First-principles data

Within HSE06, diffusion of interstitial B in zircon (ZrSiO₄) (path: the lowest for long-range travel, charge -1) (remark: not checked against measurements) is found to have a barrier height for migration of 1.28 eV.

Within r²SCAN, diffusion of interstitial Rh in molybdenum disilicide (I4/mmm, tetragonal) (remark: not checked against measurements) is found to have an in-plane migration barrier, (001) plane of 3.07 eV and an upper bound on the 3D migration barrier of 3.71 eV.

Within r²SCAN, diffusion of the pair of substitutional Al and a vacancy on Ti sites along the Σ5 (210)[001] symmetric tilt grain boundary in rock-salt TiN (remark: not checked against measurements) is found to have a migration activation energy Ea,m parallel to [001] of 3.57 eV, a migration activation energy Ea,m parallel to [1-20] of 3.68 eV, a lowest activation energy for migration along the boundary minus that in the bulk of -0.24 eV and a migration barrier in the easiest direction minus the bulk's, plus the segregation energy of -0.88 eV.

Within r²SCAN, diffusion of interstitial Mo in diamond (carbon) (path: the lowest for long-range travel, charge 0) is found to have a barrier height for migration of 4.05 eV.

Within r²SCAN, vacancy-mediated migration of Hf in tungsten carbide (P-6m2, hexagonal) (on W's site, paired with a vacancy of W) (remark: not checked against measurements; activation energies built on it missed their lab check) is found to have an in-plane migration barrier, (001) plane of 3.91 eV, an upper bound on the 3D migration barrier of 4.04 eV and a highest transition-state energy among the impurity hops, referenced to the ground-state impurity–vacancy complex of 2.19 eV.

Within optB86b-vdW on r2SCAN geometries, Sn migration by the vacancy mechanism in HfC (Fm-3m) (on Hf's site, paired with a vacancy of Hf) (remark: not checked against measurements; a lower resting form isn't counted; a lower path may be missing; activation energies built on it missed their lab check) is found to have a 3D migration barrier of 5.39 eV and a highest transition-state energy among the impurity hops, referenced to the ground-state impurity–vacancy complex of 1.92 eV.

Diffusion of interstitial Sb in titanium silicon carbide (P6₃/mmc, hexagonal) was studied in RPBE on r2SCAN geometries (remark: not checked against measurements; a lower path may be missing), where its in-plane migration barrier, (001) plane equals 1.52 eV and its highest saddle-point energy along the Sb diffusion path relative to bulk Sb equals 3.06 eV.

Within optB86b-vdW on r2SCAN geometries, diffusion of interstitial Pd in Ta₂AlC (P6₃/mmc, hexagonal) (remark: not checked against measurements) is found to have an in-plane migration barrier, (001) plane of 0.62 eV and a highest saddle-point energy along the Pd diffusion path relative to bulk Pd of 0.94 eV.

Within PBEsol on r2SCAN geometries, vacancy-mediated migration of Ag in OsAl (Pm-3m, cubic) (on Os's site, paired with a vacancy of Os) (remark: not checked against measurements; an upper bound; activation energies built on it missed their lab check) is found to have a 3D migration barrier of 3.17 eV and a highest transition-state energy among the impurity hops, referenced to the ground-state impurity–vacancy complex of 1.90 eV.

Within RPBE on r2SCAN geometries, vacancy-mediated migration of La in RuTi (Pm-3m, cubic) (starting from La on Ru's site and a vacancy of Ru, whose lowest pair has La moved to Ti's site) (remark: not checked against measurements; a structure wasn't relaxed in its final electronic state; an upper bound; activation energies built on it missed their lab check) is found to have a 3D migration barrier of 4.25 eV and a highest transition-state energy among the impurity hops, referenced to the ground-state impurity–vacancy complex of 2.52 eV.

Within optB86b-vdW on r2SCAN geometries, vacancy-mediated migration of Ca in rhodium aluminide (Pm-3m, cubic) (on Al's site, paired with a vacancy of Al) (remark: not checked against measurements; an upper bound; activation energies built on it missed their lab check) is found to have a 3D migration barrier of 1.84 eV and a highest transition-state energy among the impurity hops, referenced to the ground-state impurity–vacancy complex of 1.36 eV.

Within r²SCAN, Cr migration by the interstitial mechanism in IrO2 (P42/mnm) (remark: not checked against measurements) is found to have an energy barrier for migration parallel to [001] of 0.27 eV, a 3D migration barrier of 2.04 eV and a highest saddle-point energy along the Cr diffusion path relative to bulk Cr of 0.79 eV.